Relaxed structures from a DFT study of these cases:
- solid La(bipy)(hfac)3; molecular crystal, hypothetical packing copied from the Tb analogue, an ordered model of a disordered crystal
- gaseous La(bipy)(hfac)3; hypothetical packing copied from the Tb analogue, an ordered model of a disordered crystal

They can include metastable forms, forms that only their symmetry keeps from distorting, and reference structures, such as a clean host or a free molecule. Many lattices were held, and may come from another functional.

The crystal (LaC25H11N2O6F18), relaxed in rev-vdW-DF2 with the lattice free:
{"group": "P-1", "cell": {"a": 12.014, "b": 15.674, "c": 17.642, "alpha": 77.9, "beta": 75.59, "gamma": 71.51}, "sites": [["C", "2i", 0.0036, 0.3935, 0.1053], ["C", "2i", 0.0226, 0.5751, 0.8218], ["C", "2i", 0.0392, 0.6175, 0.2814], ["C", "2i", 0.0536, 0.8881, 0.6388], ["C", "2i", 0.0761, 0.6494, 0.192], ["C", "2i", 0.0966, 0.9091, 0.0695], ["C", "2i", 0.1028, 0.4109, 0.0405], ["C", "2i", 0.1166, 0.5948, 0.7635], ["C", "2i", 0.1303, 0.9308, 0.1405], ["C", "2i", 0.1329, 0.3358, 0.4146], ["C", "2i", 0.1425, 0.851, 0.5003], ["C", "2i", 0.1465, 0.9058, 0.9266], ["C", "2i", 0.1527, 0.6736, 0.853], ["C", "2i", 0.1614, 0.9315, 0.9942], ["C", "2i", 0.1634, 0.8504, 0.5752], ["C", "2i", 0.1745, 0.4639, 0.0454], ["C", "2i", 0.1841, 0.6442, 0.7794], ["C", "2i", 0.1961, 0.6501, 0.1647], ["C", "2i", 0.2004, 0.1234, 0.6678], ["C", "2i", 0.2041, 0.8338, 0.3553], ["C", "2i", 0.2086, 0.3865, 0.9133], ["C", "2i", 0.2173, 0.5721, 0.5059], ["C", "2i", 0.2326, 0.9279, 0.8491], ["C", "2i", 0.2363, 0.8274, 0.4361], ["C", "2i", 0.2415, 0.0978, 0.5925], ["C", "2i", 0.2426, 0.6748, 0.0848], ["C", "2i", 0.2602, 0.1754, 0.0848], ["C", "2i", 0.2634, 0.1685, 0.694], ["C", "2i", 0.266, 0.4771, 0.9819], ["C", "2i", 0.2665, 0.3326, 0.3885], ["C", "2i", 0.2834, 0.4382, 0.9142], ["C", "2i", 0.2858, 0.1742, 0.1666], ["C", "2i", 0.3152, 0.3463, 0.3073], ["C", "2i", 0.3393, 0.5913, 0.4919], ["C", "2i", 0.3408, 0.1504, 0.9471], ["C", "2i", 0.3431, 0.1198, 0.5443], ["C", "2i", 0.3519, 0.0346, 0.435], ["C", "2i", 0.3577, 0.1566, 0.0213], ["C", "2i", 0.3631, 0.1888, 0.6425], ["C", "2i", 0.3766, 0.6714, 0.0609], ["C", "2i", 0.3929, 0.0931, 0.4642], ["C", "2i", 0.4043, 0.0115, 0.3595], ["C", "2i", 0.4088, 0.4126, 0.6892], ["C", "2i", 0.4175, 0.5734, 0.4201], ["C", "2i", 0.435, 0.3459, 0.2799], ["C", "2i", 0.453, 0.1147, 0.8848], ["C", "2i", 0.4663, 0.8958, 0.6524], ["C", "2i", 0.475, 0.3752, 0.1905], ["C", "2i", 0.4765, 0.4002, 0.6037], ["C", "2i", 0.4972, 0.0465, 0.3148], ["F", "2i", 0.0185, 0.6862, 0.3238], ["F", "2i", 0.0326, 0.9588, 0.1971], ["F", "2i", 0.0529, 0.1019, 0.3812], ["F", "2i", 0.0544, 0.9724, 0.6485], ["F", "2i", 0.056, 0.8346, 0.7095], ["F", "2i", 0.0613, 0.4098, 0.7025], ["F", "2i", 0.0745, 0.3568, 0.3531], ["F", "2i", 0.0756, 0.3973, 0.465], ["F", "2i", 0.0874, 0.8397, 0.3603], ["F", "2i", 0.1229, 0.2523, 0.4532], ["F", "2i", 0.1275, 0.5464, 0.3084], ["F", "2i", 0.1324, 0.6539, 0.4972], ["F", "2i", 0.1875, 0.5292, 0.58], ["F", "2i", 0.1904, 0.995, 0.1208], ["F", "2i", 0.2031, 0.8527, 0.1733], ["F", "2i", 0.2059, 0.9093, 0.7854], ["F", "2i", 0.2076, 0.246, 0.2014], ["F", "2i", 0.2115, 0.5217, 0.454], ["F", "2i", 0.2273, 0.9096, 0.3074], ["F", "2i", 0.2327, 0.0168, 0.8357], ["F", "2i", 0.2719, 0.0969, 0.2154], ["F", "2i", 0.272, 0.7603, 0.3195], ["F", "2i", 0.2974, 0.4027, 0.7035], ["F", "2i", 0.3475, 0.8768, 0.8537], ["F", "2i", 0.3917, 0.3834, 0.1473], ["F", "2i", 0.3933, 0.7456, 0.0089], ["F", "2i", 0.3985, 0.1786, 0.1631], ["F", "2i", 0.3997, 0.4954, 0.7071], ["F", "2i", 0.4222, 0.6847, 0.8402], ["F", "2i", 0.4267, 0.6666, 0.1234], ["F", "2i", 0.44, 0.5964, 0.0243], ["F", "2i", 0.4433, 0.8873, 0.0963], ["F", "2i", 0.4468, 0.1657, 0.8127], ["F", "2i", 0.4611, 0.0276, 0.8768], ["F", "2i", 0.47, 0.3483, 0.7413], ["F", "2i", 0.4969, 0.4581, 0.1783], ["H", "2i", 0.0302, 0.4639, 0.1901], ["H", "2i", 0.0508, 0.8703, 0.4916], ["H", "2i", 0.1205, 0.1075, 0.7056], ["H", "2i", 0.1368, 0.5714, 0.7063], ["H", "2i", 0.1595, 0.4949, 0.0982], ["H", "2i", 0.1934, 0.0619, 0.5716], ["H", "2i", 0.202, 0.7135, 0.868], ["H", "2i", 0.2183, 0.3549, 0.8614], ["H", "2i", 0.2278, 0.9676, 0.988], ["H", "2i", 0.2364, 0.1881, 0.7532], ["H", "2i", 0.2551, 0.6306, 0.2071], ["H", "2i", 0.2572, 0.3609, 0.2651], ["H", "2i", 0.2593, 0.6606, 0.7359], ["H", "2i", 0.2801, 0.0066, 0.4708], ["H", "2i", 0.323, 0.5178, 0.985], ["H", "2i", 0.3535, 0.4476, 0.8632], ["H", "2i", 0.3733, 0.966, 0.3361], ["H", "2i", 0.3927, 0.5419, 0.3797], ["H", "2i", 0.3935, 0.8667, 0.6851], ["H", "2i", 0.4149, 0.2244, 0.6604], ["H", "2i", 0.4481, 0.1425, 0.0311], ["H", "2i", 0.4596, 0.9702, 0.7444], ["La", "2i", 0.0288, 0.2377, 0.9799], ["La", "2i", 0.4694, 0.7365, 0.5391], ["N", "2i", 0.0612, 0.656, 0.9091], ["N", "2i", 0.1213, 0.3724, 0.9747], ["N", "2i", 0.4014, 0.1667, 0.569], ["N", "2i", 0.4831, 0.1273, 0.4201], ["O", "2i", 0.0063, 0.3272, 0.8475], ["O", "2i", 0.0171, 0.8671, 0.088], ["O", "2i", 0.0745, 0.8643, 0.922], ["O", "2i", 0.1509, 0.1908, 0.0843], ["O", "2i", 0.1884, 0.6978, 0.0275], ["O", "2i", 0.2424, 0.168, 0.9244], ["O", "2i", 0.2632, 0.8259, 0.597], ["O", "2i", 0.3197, 0.3178, 0.4452], ["O", "2i", 0.3478, 0.8037, 0.4349], ["O", "2i", 0.352, 0.6279, 0.5457], ["O", "2i", 0.4335, 0.363, 0.5654], ["O", "2i", 0.4834, 0.6735, 0.6801]]}

A free molecule (25 C, 18 F, 11 H, 1 La, 2 N and 6 O atoms), relaxed in rev-vdW-DF2:
63
pbc="F F F"
H -0.304 4.45 4.218
H 4.103 4.294 -1.186
H -1.766 2.411 4.498
H 4.15 2.135 -2.493
H 1.302 4.528 2.333
H 2.507 4.524 0.695
H -3.852 3.313 -0.081
H 1.62 -4.247 2.093
H 0.292 -3.893 -3.658
H -1.552 0.561 2.825
H 2.54 0.33 -1.858
F -5.526 2.188 1.14
F -5.424 0.026 0.766
F -4.411 0.89 2.517
F -0.661 4.681 -0.933
F -1.45 4.05 -2.887
F -2.79 4.963 -1.41
F 0.15 -4.406 3.922
F -1.767 -3.535 3.306
F -0.372 -2.36 4.532
F 3.404 -4.732 0.63
F 4.305 -2.765 0.241
F 3.102 -3.752 -1.313
F -2.632 -4.809 -1.434
F -1.044 -5.612 -2.717
F -0.676 -5.319 -0.568
F 2.514 -0.882 -4.197
F 1.788 -2.751 -5.091
F 0.708 -0.872 -5.449
O -2.693 0.216 0.357
O -1.073 1.876 -1.237
O -0.371 -1.584 1.848
O 1.667 -1.74 -0.104
O -1.175 -2.523 -0.996
O 0.317 -0.733 -2.59
C -0.244 3.615 3.517
C 3.434 3.47 -0.934
C -1.055 2.494 3.676
C 3.462 2.282 -1.66
C 0.656 3.66 2.456
C 2.539 3.597 0.124
C -3.14 2.502 -0.201
C 1.264 -3.323 1.649
C 0.035 -3.081 -2.985
C -0.94 1.463 2.746
C 2.57 1.272 -1.307
C 0.722 2.582 1.563
C 1.681 2.535 0.431
C -3.412 1.257 0.386
C -1.986 2.708 -0.974
C 0.176 -2.66 2.232
C 1.941 -2.793 0.54
C -0.795 -3.341 -1.883
C 0.519 -1.794 -3.253
N -0.085 1.506 1.713
N 1.699 1.393 -0.295
C -4.714 1.096 1.199
C -1.739 4.114 -1.565
C -0.453 -3.258 3.508
C 3.196 -3.529 0.027
C -1.296 -4.785 -1.663
C 1.389 -1.587 -4.511
La -0.359 -0.314 -0.254

A free molecule (25 C, 18 F, 11 H, 1 La, 2 N and 6 O atoms), relaxed in rev-vdW-DF2:
63
pbc="F F F"
H 3.126 0.401 5.199
H 2.732 5.358 0.304
H 2.165 -1.843 4.556
H 1.497 4.719 -1.803
H 2.959 2.285 3.598
H 2.928 3.696 2.132
H -2.145 0.258 4.582
H 2.181 -3.218 -3.172
H -3.02 -0.074 -4.453
H 1.029 -2.052 2.333
H 0.485 2.437 -1.937
F -2.536 -1.997 5.114
F -3.196 -3.073 3.318
F -1.084 -3.142 3.927
F -0.433 3.254 3.447
F -2.536 3.531 2.867
F -2.042 2.603 4.795
F 2.548 -5.041 -1.726
F 0.77 -5.139 -0.441
F 2.651 -4.32 0.346
F 2.362 -1.817 -5.059
F 2.533 0.259 -4.36
F 0.593 -0.515 -5.048
F -3.609 -3.399 -2.915
F -3.318 -2.381 -4.839
F -1.622 -3.374 -3.859
F -1.448 3.159 -3.651
F -3.117 2.262 -4.761
F -3.47 3.16 -2.789
O -1.586 -1.415 1.751
O -1.353 1.385 1.544
O 0.834 -2.316 -0.258
O 0.802 -0.322 -2.257
O -1.888 -1.58 -1.701
O -1.758 1.237 -1.656
C 2.637 0.256 4.235
C 2.283 4.37 0.194
C 2.105 -0.984 3.887
C 1.602 4.023 -0.97
C 2.543 1.313 3.334
C 2.39 3.437 1.221
C -1.893 0.159 3.53
C 1.684 -2.538 -2.485
C -2.586 -0.11 -3.458
C 1.47 -1.104 2.652
C 1.039 2.751 -1.05
C 1.906 1.115 2.103
C 1.804 2.174 1.068
C -1.869 -1.117 2.948
C -1.638 1.313 2.772
C 1.412 -2.965 -1.178
C 1.366 -1.243 -2.917
C -2.373 -1.356 -2.848
C -2.279 1.089 -2.803
N 1.36 -0.083 1.789
N 1.129 1.853 -0.06
C -2.186 -2.337 3.842
C -1.678 2.683 3.486
C 1.853 -4.382 -0.758
C 1.725 -0.838 -4.361
C -2.745 -2.633 -3.63
C -2.591 2.421 -3.517
La -0.503 -0.258 -0.149
